First-principles data

gaseous Mn(allyl)2⁺, quintet, rearranged, cation of: bis(allyl)manganese / ωB97X-D3(BJ) / ZPVE: 3.925 eV
gaseous SiF3(hfac)⁻, doublet, anion of: trifluoro(hexafluoroacetylacetonato)silane / ωB97X-D3(BJ) / ZPVE: 2.067 eV